compound	case	functional	remark	mean bond length of O bound to 2 cations (at the surface) [Å]	mean Bader charge of O bound to 2 cations (at the surface) [e]	mean bond length of O bound to 4 cations (at the surface) [Å]	mean Bader charge of O bound to 4 cations (at the surface) [e]
a free-standing (010) film of 2 cation layers cut from polar orthorhombic (Pca21) HfO2	polar axis c, in-plane lattice relaxed, with areas as cut, bare	r2SCAN+rVV10	not checked against measurements; the film left that phase as it relaxed, and what it became depends on the search	1.95	-1.20	2.21	-1.36